Simulation summary

an extra F atom in amorphous W2N, mean over cells, no tunneling | r²SCAN + harmonic transition-state theory (remark: not checked against measurements; the glass itself settled at a site, which makes this unsure; a most stable site has a host atom moved to another place, and a lower one may have been missed; a cell of the glass isn't fully settled; leaves out a cell with no converged saddle; for H in metallic glasses such barriers are mostly above the measured ones; a learned potential made the glass; may be off by several orders of magnitude) | common logarithm of the diffusion coefficient D (m² s⁻¹) at 25 °C: -56.1 | common logarithm of the diffusion coefficient D (m² s⁻¹) at 100 °C: -46.2 | common logarithm of the diffusion coefficient D (m² s⁻¹) at 400 °C: -28.6
cubic molybdenum in Im-3m, interstitial C (C_{i}) diffusion | r²SCAN + harmonic transition-state theory (remark: this method missed its lab check on diffusivities) | log₁₀[D(100 °C)/(m² s⁻¹)]: -24.6 | log₁₀[D(400 °C)/(m² s⁻¹)]: -16.6 | log₁₀[D(800 °C)/(m² s⁻¹)]: -12.9 | apparent activation energy of the diffusion coefficient at 400 °C: 1.33 eV | log10 D0 (D0 in m²/s, T = 400 °C): -6.6
orthorhombic titanium monosilicide in Pnma, interstitial F (F_{i}) diffusion, slowest direction, parallel to [001] | RPBE + harmonic transition-state theory on rescaled r²SCAN geometries and vibrations (remark: not checked against measurements; most of the impurity would be trapped at vacancies, so a measured diffusivity would be lower) | log₁₀[D(100 °C)/(m² s⁻¹)]: -24.7 | log₁₀[D(400 °C)/(m² s⁻¹)]: -16.4 | log₁₀[D(800 °C)/(m² s⁻¹)]: -12.6 | apparent activation energy of the diffusion coefficient at 400 °C: 1.38 eV | log10 D0 (D0 in m²/s, T = 400 °C): -6.1
excess chlorine atom in a-Ta36Si14N50, ensemble average over cells, tunneling effects ignored | r²SCAN + harmonic transition-state theory (remark: not checked against measurements; a most stable site has a host atom moved to another place, and a lower one may have been missed; the glass itself settled at a site, which makes this unsure; leaves out a cell with no converged saddle; for H in metallic glasses such barriers are mostly above the measured ones; a learned potential made the glass; may be off by several orders of magnitude) | common logarithm of the diffusion coefficient D (m² s⁻¹) at 25 °C: -81.0 | common logarithm of the diffusion coefficient D (m² s⁻¹) at 100 °C: -66.1 | common logarithm of the diffusion coefficient D (m² s⁻¹) at 400 °C: -39.8
excess fluorine atom in a-Ti37Al27C36, ensemble average over cells, tunneling effects ignored | RPBE + harmonic transition-state theory on rescaled r²SCAN geometries and vibrations (remark: not checked against measurements; a cell of the glass isn't fully settled; the glass itself settled at a site, which makes this unsure; a site's energy may be too low, if the glass itself settled; a most stable site has a host atom moved to another place, and a lower one may have been missed; for H in metallic glasses such barriers are mostly above the measured ones; a learned potential made the glass; may be off by several orders of magnitude) | common logarithm of the diffusion coefficient D (m² s⁻¹) at 25 °C: -30.3 | common logarithm of the diffusion coefficient D (m² s⁻¹) at 100 °C: -25.5 | common logarithm of the diffusion coefficient D (m² s⁻¹) at 400 °C: -17.1
trigonal divanadium nitride in P-31m, interstitial H (H_{i}) diffusion, along [001], the slowest diffusion direction, tunneling neglected | r²SCAN+rVV10 + harmonic transition-state theory on rescaled r²SCAN geometries and vibrations (remark: not checked against measurements; reaching this path from the most stable site may cost more) | log₁₀[D(100 °C)/(m² s⁻¹)]: -24.2 | log₁₀[D(400 °C)/(m² s⁻¹)]: -16.0 | log₁₀[D(800 °C)/(m² s⁻¹)]: -12.2 | apparent activation energy of the diffusion coefficient at 400 °C: 1.35 eV | log10 D0 (D0 in m²/s, T = 400 °C): -5.9
cubic nickel monoaluminide in Pm-3m, interstitial P (P_{i}) diffusion | r²SCAN+rVV10 + harmonic transition-state theory on rescaled r²SCAN geometries and vibrations (remark: not checked against measurements; most of the impurity would be trapped at vacancies, so a measured diffusivity would be lower) | log₁₀[D(100 °C)/(m² s⁻¹)]: -9.4 | log₁₀[D(400 °C)/(m² s⁻¹)]: -8.5 | log₁₀[D(800 °C)/(m² s⁻¹)]: -8.2 | apparent activation energy of the diffusion coefficient at 400 °C: 0.14 eV | log10 D0 (D0 in m²/s, T = 400 °C): -7.5
tetragonal titanium trialuminide in I4/mmm, interstitial O (O_{i}) diffusion, near-isotropic diffusion, value for the slowest direction | RPBE + harmonic transition-state theory on rescaled r²SCAN geometries and vibrations (remark: not checked against measurements) | log₁₀[D(100 °C)/(m² s⁻¹)]: -10.9 | log₁₀[D(400 °C)/(m² s⁻¹)]: -8.8 | log₁₀[D(800 °C)/(m² s⁻¹)]: -8.1 | apparent activation energy of the diffusion coefficient at 400 °C: 0.27 eV | log10 D0 (D0 in m²/s, T = 400 °C): -6.8
cubic tantalum in Im-3m, interstitial H (H_{i}) diffusion, ignoring quantum-mechanical tunneling | RPBE + harmonic transition-state theory on rescaled r²SCAN geometries and vibrations (remark: the same calculation in r2SCAN missed its lab check on activation energies) | log₁₀[D(100 °C)/(m² s⁻¹)]: -9.0 | log₁₀[D(400 °C)/(m² s⁻¹)]: -8.0 | log₁₀[D(800 °C)/(m² s⁻¹)]: -7.5 | apparent activation energy of the diffusion coefficient at 400 °C: 0.18 eV | log10 D0 (D0 in m²/s, T = 400 °C): -6.7
Ti2AlC in P63/mmc, H migration by the interstitial mechanism, no tunneling, in the slowest direction, along [001] | r²SCAN + harmonic transition-state theory (remark: not checked against measurements) | log₁₀[D(100 °C)/(m² s⁻¹)]: -32.4 | log₁₀[D(400 °C)/(m² s⁻¹)]: -20.1 | log₁₀[D(800 °C)/(m² s⁻¹)]: -14.5 | apparent activation energy of the diffusion coefficient at 400 °C: 2.02 eV | log10 D0 (D0 in m²/s, T = 400 °C): -5.0
hexagonal molybdenum phosphide in P-6m2, interstitial H (H_{i}) diffusion, ∥ (001) plane, direction of lowest diffusivity, no quantum tunneling | r²SCAN + harmonic transition-state theory (remark: not checked against measurements) | log₁₀[D(100 °C)/(m² s⁻¹)]: -29.5 | log₁₀[D(400 °C)/(m² s⁻¹)]: -18.9 | log₁₀[D(800 °C)/(m² s⁻¹)]: -14.0 | apparent activation energy of the diffusion coefficient at 400 °C: 1.76 eV | log10 D0 (D0 in m²/s, T = 400 °C): -5.7
tetragonal Ru2Al3 in I4/mmm, interstitial F (F_{i}) diffusion, slowest direction, parallel to [001] | r²SCAN+rVV10 + harmonic transition-state theory on rescaled r²SCAN geometries and vibrations (remark: not checked against measurements; the barrier differs much at the rougher settings that chose the path; most of the impurity would be trapped at vacancies, so a measured diffusivity would be lower) | log₁₀[D(100 °C)/(m² s⁻¹)]: -37.5 | log₁₀[D(400 °C)/(m² s⁻¹)]: -23.8 | log₁₀[D(800 °C)/(m² s⁻¹)]: -17.5 | apparent activation energy of the diffusion coefficient at 400 °C: 2.27 eV | log10 D0 (D0 in m²/s, T = 400 °C): -6.8
CoAl in Pm-3m, O migration by the interstitial mechanism | RPBE + harmonic transition-state theory on rescaled r²SCAN geometries and vibrations (remark: not checked against measurements; run without spin, though r2SCAN would give the crystal moments; the barrier differs much at the rougher settings that chose the path; most of the impurity would be trapped at vacancies, so a measured diffusivity would be lower) | log₁₀[D(100 °C)/(m² s⁻¹)]: -10.8 | log₁₀[D(400 °C)/(m² s⁻¹)]: -9.3 | log₁₀[D(800 °C)/(m² s⁻¹)]: -8.5 | apparent activation energy of the diffusion coefficient at 400 °C: 0.26 eV | log10 D0 (D0 in m²/s, T = 400 °C): -7.3
excess fluorine atom in a-TiN, ensemble average over cells, tunneling effects ignored | PBEsol + harmonic transition-state theory on rescaled r²SCAN geometries and vibrations (remark: not checked against measurements; a cell of the glass isn't fully settled; a most stable site has a host atom moved to another place, and a lower one may have been missed; for H in metallic glasses such barriers are mostly above the measured ones; a learned potential made the glass; may be off by several orders of magnitude) | common logarithm of the diffusion coefficient D (m² s⁻¹) at 25 °C: -55.2 | common logarithm of the diffusion coefficient D (m² s⁻¹) at 100 °C: -45.5 | common logarithm of the diffusion coefficient D (m² s⁻¹) at 400 °C: -28.3
TaSi2 in P6222, F migration by the interstitial mechanism, in the fastest direction, nearly isotropic | RPBE + harmonic transition-state theory on rescaled r²SCAN geometries and vibrations (remark: not checked against measurements; most of the impurity would be trapped at vacancies, so a measured diffusivity would be lower) | log₁₀[D(100 °C)/(m² s⁻¹)]: -13.4 | log₁₀[D(400 °C)/(m² s⁻¹)]: -10.4 | log₁₀[D(800 °C)/(m² s⁻¹)]: -9.0 | apparent activation energy of the diffusion coefficient at 400 °C: 0.48 eV | log10 D0 (D0 in m²/s, T = 400 °C): -6.7
TaN in P-62m, Cl migration by the interstitial mechanism, at rest Cl takes a site of N and pushes that atom out, in the fastest direction, nearly isotropic | PBEsol + harmonic transition-state theory on rescaled r²SCAN geometries and vibrations (remark: not checked against measurements; the small cell strains the interstitial, raising its energy; the small cell strains the saddle, raising its energy; one saddle of the network is mostly a move of host atoms, with an assumed prefactor; a lower path may have been missed; most of the impurity would be trapped at vacancies, so a measured diffusivity would be lower) | log₁₀[D(100 °C)/(m² s⁻¹)]: -58.3 | log₁₀[D(400 °C)/(m² s⁻¹)]: -35.2 | log₁₀[D(800 °C)/(m² s⁻¹)]: -24.5 | apparent activation energy of the diffusion coefficient at 400 °C: 3.84 eV | log10 D0 (D0 in m²/s, T = 400 °C): -6.5
TiSi2 in Fddd, N migration by the interstitial mechanism, with a the shortest axis and c the longest, in the fastest direction, along [010] | r²SCAN + harmonic transition-state theory (remark: not checked against measurements) | log₁₀[D(100 °C)/(m² s⁻¹)]: -19.7 | log₁₀[D(400 °C)/(m² s⁻¹)]: -13.7 | log₁₀[D(800 °C)/(m² s⁻¹)]: -10.9 | apparent activation energy of the diffusion coefficient at 400 °C: 1.00 eV | log10 D0 (D0 in m²/s, T = 400 °C): -6.2
hexagonal hafnium in P6_3/mmc, interstitial H (H_{i}) diffusion, tunneling neglected, along the fastest diffusion direction, almost isotropic | r²SCAN + harmonic transition-state theory (remark: this method missed its lab check on activation energies) | log₁₀[D(100 °C)/(m² s⁻¹)]: -12.7 | log₁₀[D(400 °C)/(m² s⁻¹)]: -9.8 | log₁₀[D(800 °C)/(m² s⁻¹)]: -8.4 | apparent activation energy of the diffusion coefficient at 400 °C: 0.49 eV | log10 D0 (D0 in m²/s, T = 400 °C): -6.1
cubic rhodium metal in Fm-3m, interstitial C (C_{i}) diffusion | RPBE + harmonic transition-state theory on rescaled r²SCAN geometries and vibrations (remark: the same calculation in r2SCAN missed its lab check on diffusivities) | log₁₀[D(100 °C)/(m² s⁻¹)]: -27.5 | log₁₀[D(400 °C)/(m² s⁻¹)]: -18.0 | log₁₀[D(800 °C)/(m² s⁻¹)]: -13.6 | apparent activation energy of the diffusion coefficient at 400 °C: 1.58 eV | log10 D0 (D0 in m²/s, T = 400 °C): -6.2
hexagonal vanadium aluminum carbide in P6_3/mmc, interstitial H (H_{i}) diffusion, without tunneling correction, fastest direction, parallel to the (001) plane | PBEsol + harmonic transition-state theory on rescaled r²SCAN geometries and vibrations (remark: not checked against measurements) | log₁₀[D(100 °C)/(m² s⁻¹)]: -12.9 | log₁₀[D(400 °C)/(m² s⁻¹)]: -10.0 | log₁₀[D(800 °C)/(m² s⁻¹)]: -8.6 | apparent activation energy of the diffusion coefficient at 400 °C: 0.49 eV | log10 D0 (D0 in m²/s, T = 400 °C): -6.3
cubic niobium monocarbide in Fm-3m, interstitial H (H_{i}) diffusion, ignoring quantum-mechanical tunneling | PBEsol + harmonic transition-state theory on rescaled r²SCAN geometries and vibrations (remark: not checked against measurements; the barrier differs much at the rougher settings that chose the path; most of the impurity would be trapped at vacancies, so a measured diffusivity would be lower) | log₁₀[D(100 °C)/(m² s⁻¹)]: -9.6 | log₁₀[D(400 °C)/(m² s⁻¹)]: -8.1 | log₁₀[D(800 °C)/(m² s⁻¹)]: -7.4 | apparent activation energy of the diffusion coefficient at 400 °C: 0.26 eV | log10 D0 (D0 in m²/s, T = 400 °C): -6.2
excess hydrogen atom in a-Ni50Zr50, ensemble average over cells, tunneling effects ignored | RPBE + harmonic transition-state theory on rescaled r²SCAN geometries and vibrations (remark: the same calculation in r2SCAN missed its lab check on diffusion barriers; the glass itself settled at a site, which makes this unsure; for H in metallic glasses such barriers are mostly above the measured ones; a learned potential made the glass; may be off by several orders of magnitude) | common logarithm of the diffusion coefficient D (m² s⁻¹) at 25 °C: -17.5 | common logarithm of the diffusion coefficient D (m² s⁻¹) at 100 °C: -15.3 | common logarithm of the diffusion coefficient D (m² s⁻¹) at 400 °C: -11.3
trigonal diniobium nitride in P-31m, interstitial H (H_{i}) diffusion, without tunneling correction, fastest direction, parallel to the (001) plane | RPBE + harmonic transition-state theory on rescaled r²SCAN geometries and vibrations (remark: not checked against measurements; reaching this path from the most stable site may cost more) | log₁₀[D(100 °C)/(m² s⁻¹)]: -14.0 | log₁₀[D(400 °C)/(m² s⁻¹)]: -10.5 | log₁₀[D(800 °C)/(m² s⁻¹)]: -9.0 | apparent activation energy of the diffusion coefficient at 400 °C: 0.56 eV | log10 D0 (D0 in m²/s, T = 400 °C): -6.3
trigonal Ni2Al3 in P-3m1, interstitial C (C_{i}) diffusion, in the (001) plane, along the fastest axis | RPBE + harmonic transition-state theory on rescaled r²SCAN geometries and vibrations (remark: not checked against measurements) | log₁₀[D(100 °C)/(m² s⁻¹)]: -12.6 | log₁₀[D(400 °C)/(m² s⁻¹)]: -9.8 | log₁₀[D(800 °C)/(m² s⁻¹)]: -8.5 | apparent activation energy of the diffusion coefficient at 400 °C: 0.46 eV | log10 D0 (D0 in m²/s, T = 400 °C): -6.4